DFT results

Compound & Case & Theory & Remark & Energy to form the defect with electrons exchanged at the electrode Fermi level and atoms with dhcp lanthanum and hcp hafnium [eV] \\
\hline
La replacing Hf in the TiN(001)/m-HfO2(010)/TiN(001) stack with 7.5 additional O per square nanometre & in m-HfO2, 3.0 Å from the outermost atomic plane of the electrode at interface 1, coordinated by 7 O, 9.4×10¹³ cm⁻² & DFT-PBEsol & one site in one model; includes another atom's leaving its site; includes a wider rearrangement of the stack; not checked against measurements & 1.59 \\